Simulation summary

compound; space group; system; theory; surface energy [J/m²]
Cd1 Pb1; P-6m2, #187; (11-20)-oriented surface, 10.2 Å film; DFT (PBEsol); 0.37